{"compound": "CuTc₂O₈", "space_group": "P-1", "method": "r2SCAN+rVV10", "formation enthalpy [eV per atom]": -1.3}